Simulation summary

PET-OMat-S (machine-learned potential) gives LaTi<sub>5</sub>Al<sub>4</sub> in P4/mmm, #123 a formation enthalpy of -0.16 eV atom⁻¹.
PET-MAD-S 1.6 (machine-learned potential) predicts that Mg<sub>6</sub>Pd<sub>2</sub>Al in P-3m1, #164 has a formation enthalpy of -0.30 eV atom⁻¹.